When KTlZnBr4 [P21/m] is calculated with r2SCAN+rVV10, the calculated least direct gap with spin-orbit coupling is 3.95 eV.
When TlCaBiF6 [P-31c] is calculated with r2SCAN, the calculated least direct gap with spin-orbit coupling is 4.16 eV.